Simulation summary

| formula | space group | case | method | remark | result |
|---|---|---|---|---|---|
| RuSi (ruthenium monosilicide) | Pm-3m | stretched along [111] with all other stress components relaxed to a constant 8 GPa hydrostatic pressure, stress and strain in excess of their hydrostatic values | r2SCAN | not checked against measurements; approximate; only a few wavevectors were tested | ideal strength (true stress, limited by phonon instability) 18.2 GPa; tensile ε<sub>eng</sub> at instability onset 8.8 % |
| AlAs (aluminum arsenide) | F-43m | under (111)[-1-12] shear, all other stress components relaxed | r2SCAN | not checked against measurements; approximate; only a few wavevectors were tested | critical true stress σ<sub>c</sub> (elastic instability occurs first) 12.1 GPa; critical engineering shear strain γ<sub>c</sub> for the first lattice instability 28.5 % |